* AgAs2O6 (C2/c, No. 15): DFT (r2SCAN) largest spin moment within a sphere 0.45 μB
* B2 ZrCo (Pm-3m): DFT (r2SCAN) states at the Fermi level 0.52 per eV per atom
* LaPdScTe3 (P2_1/m, No. 11): r2SCAN+rVV10 states at Fermi level with spin-orbit coupling 0.06 per eV per atom
* Rh2Al8Ge (C2/m, No. 12): DFT (r2SCAN) mean interband ε2 from 800 to 2500 nm 30
* Y4Ni3C5 (C2/m, No. 12): DFT (r2SCAN) plasma frequency 2.26 eV, rms Fermi velocity 2.52 ×10⁵ m/s, resistivity times mean free path 26.2 ×10⁻¹⁶ Ω m², lowest plasma frequency 1.60 eV, highest plasma frequency 2.84 eV, resistivity times mean free path along best axis 18.6 ×10⁻¹⁶ Ω m²
* Ba4GaSn (P-1, No. 2): DFT (r2SCAN) elastic constant (C44) 9.6 GPa, elastic constant (C55) 9.9 GPa, elastic constant (C66) 9.3 GPa, elastic constant (C14) 1.5 GPa, elastic constant (C15) -3.7 GPa, elastic constant (C16) -2.6 GPa
* CaLaNiRh (Amm2, No. 38): DFT (r2SCAN) permittivity at 633 nm (ε1) 1.6, permittivity at 633 nm (ε2) 19
* Sr2Mn3Sb2O2 (I4/mmm, No. 139): DFT (r2SCAN) quadrupole coupling size (Sb) 17.6 MHz, highest NQR line (Sb) 5.02 MHz, field gradient Vzz (O) 4.30 ×10²¹ V/m², field gradient's asymmetry (O) 0.49, quadrupole coupling size (O) 2.66 MHz, highest NQR line (O) 0.765 MHz
* YAg2In (Fm-3m, No. 225): DFT (r2SCAN) colour CIELAB (L*) 81, colour CIELAB (a*) -2, colour CIELAB (b*) 8, colour CIELAB (C*) 9
* Eu3BiHf4O14 (R-3m, No. 166): DFT (r2SCAN) formation energy -3.32 eV/atom
* C9H12N2O3 (P-1): r2SCAN+rVV10 nearest neighbours (H–N) 1.01 Å, nearest neighbours (H–O) 1.02 Å, nearest neighbours (C–H) 1.08 Å, nearest neighbours (C–O) 1.22 Å, nearest neighbours (C–N) 1.34 Å
* HgSn2Br6 (C2/m, No. 12): r2SCAN+rVV10 mean electron effective mass 1.20 m_e
* K2BaHgCl6 (R3, No. 146): r2SCAN+rVV10 shifted to the HSE06 gap refractive index at long wavelengths 1.69, electronic permittivity 2.86, refractive index at 589 nm 1.72, birefringence at long wavelengths 0.015, birefringence at 589 nm 0.016, Abbe number 30
* Sr2Pt4AlGe3 (P-4m2, No. 115): DFT (r2SCAN) interband ε2 (0.5 eV) 85, interband ε2 (0.75 eV) 56, interband ε2 (1 eV) 32, interband ε2 (1.25 eV) 21, interband ε2 (1.5 eV) 17, interband ε2 (2 eV) 11
* Li2Hg2IrO6 (C2/m, No. 12), 193Ir Mössbauer resonance: DFT (r2SCAN) isomer shift against Ir metal (Ir) 0.70 mm/s
* Zr2FeIr3 (R-3m, No. 166): DFT (r2SCAN) net magnetic moment 0.00 μB/atom
* RhIr3ZnB3 (Pmmm): DFT (r2SCAN) reflectance (450 nm) 44 %, reflectance (550 nm) 43 %, reflectance (633 nm) 45 %, reflectance (650 nm) 45 %
* In4As3S (I-42m, No. 121): r2SCAN+rVV10 reflectance (450 nm) 35 %, reflectance (550 nm) 28 %, reflectance (633 nm) 22 %, reflectance (650 nm) 21 %
* Cs2LiLa(BO3)2 (Pbcm): DFT (r2SCAN) mean Bader basin volume (Cs) 32.5 Å³, mean Bader basin volume (Li) 3.0 Å³, mean Bader basin volume (La) 18.8 Å³, mean Bader basin volume (B) 1.6 Å³, mean Bader basin volume (O) 16.9 Å³
* Au4InSb (P2/c): DFT (r2SCAN) interband ε2 (0.5 eV) 110, interband ε2 (0.75 eV) 76, interband ε2 (1 eV) 59, interband ε2 (1.25 eV) 43, interband ε2 (1.5 eV) 35, interband ε2 (2 eV) 18
* KFe3(CO3)4 (C2, No. 5): r2SCAN+U shifted to the HSE06 gap refractive index at 589 nm (at 43° from a) 1.78, refractive index at 589 nm (at 23° from c) 1.85, refractive index at 589 nm (along b) 1.97
* RuHCl5 (C2/c, No. 15): r2SCAN+rVV10 shifted to the HSE06 gap calculated onset above band gap 0.11 eV, onset of direct absorption at 10 per μm 2.45 eV, direct absorption at 589 nm 7.7 per μm, efficiency of an ideal solar cell 0.5 μm thick by direct absorption 21.3 %
* Ba2Pt6InGe (C2/m, No. 12): DFT (r2SCAN) field gradient Vzz (Ba) 2.51 ×10²¹ V/m², field gradient's asymmetry (Ba) 0.43, quadrupole coupling size (Ba) 14.3 MHz, highest NQR line (Ba) 7.37 MHz, field gradient Vzz (In) -22.1 ×10²¹ V/m², field gradient's asymmetry (In) 0.16
* CsMo3S3 (P6_3/m, No. 176): DFT (r2SCAN) states at the Fermi level per eV per atom of its element (Mo 4d) 0.017, states at the Fermi level per eV per atom of its element (S 3p) 0.002